1. amorphous multicomponent oxide with In, Ga and Zn cations in a mole ratio of 5:1:6, Zn atom (neighbours O at 1.95, 1.98 and 2.08 Å; H at 1.75 Å; nearest metal Zn at 2.80 Å; 1.75 Å from the defect) at interstitial H (charge -1; as H on metal; nearest metals Zn at 1.7 Å, Zn at 1.8 Å, Zn at 2.7 Å, Zn at 3.1 Å and Zn at 3.2 Å): LAK ΔSCF on r2SCAN geometries (remark: not checked against measurements; a learned potential made the glass; usually not the lowest form at this charge; without the cell's charged background, about 0.2 eV higher per unit of positive charge) core-level Zn 2p binding-energy shift (relative to its element's mean in the defect-free film) 0.03 eV
2. gaseous RuBr⁺, quintet, cation of: ruthenium monobromide: ωB97X-D3(BJ) zero-point energy 0.021 eV, harmonic wavenumber 341 cm-1
3. Cu_4/4H-SiC(0001) with each topmost Si atom capped by one H, no reaction with the surface: r2SCAN+rVV10 (remark: this method missed its lab check; rests on an intact structure that is metastable against reacting with the surface; the heaped form may be barely stable, or a saddle) energy of the heaped or upright form less the flat-lying form 0.13 eV
4. reaction Mo(PhEt)* → Mo* + PhEt* on Mo(111), PhEt: ethylbenzene: harmonic transition-state theory on r2SCAN+rVV10//rev-vdW-DF2 (remark: the same calculation in rev-vdW-DF2 missed its lab check on barriers; no saddle, as the path falls straight to the products) log10 of the forward rate constant in s⁻¹ (200 °C) 5.8, log10 of the forward rate constant in s⁻¹ (300 °C) 6.8, log10 of the forward rate constant in s⁻¹ (400 °C) 7.5, log10 of the backward rate constant in s⁻¹ (300 °C, per site at unit coverages) 11.0